First-principles data

* Hf2SnGeO8 (space group P2/m): r²SCAN length of lattice vector a 4.714 Å, b lattice parameter 3.135 Å, unit-cell edge length c 9.465 Å
* Pb7STe6 (space group P-1), neutral Pb on the Te site (Pb_Te) (site 2 of 3), 28-atom cell, from the pure elements: MACE-MPA-0 (machine-learned potential) formation energy 1.81 eV
* CdHgTe2 (space group P3m1), (11-20) surface, 6.9 Å film: HSE calculated energy band gap 2.10 eV
* MgCdTe2 (space group Pmn2_1), neutral Cd vacancy (V_Cd), 32-atom cell: HSE (remark: doubtful: the run may have ended in a false, metastable or unconverged electronic or spin state) calculated energy gap between occupied and unoccupied states 0.000 eV
* RuRh8 (space group I4/mmm), (100) surface, 16.0 Å film: GGA-PBEsol calculated energy band gap 0.00 eV
* Cd2Zn3S4Se (space group Imm2): HISS calculated lowest direct band-gap energy E_dir 2.746 eV, m_h* (harmonic average over directions) 0.479 m₀
* Sc2ZrO (space group Cmmm), neutral O vacancy (V_O), 36-atom cell: r²SCAN density of states within about 0.4 eV of the Fermi energy 0.864 states/eV per atom
* Sc4GaC2Bi (space group P-6m2), (11-20) surface, 5.0 Å film: r²SCAN average nearest-neighbor distance 2.327 Å, height difference between the highest and lowest nuclei in the film 4.244 Å, smallest interatomic separation 2.104 Å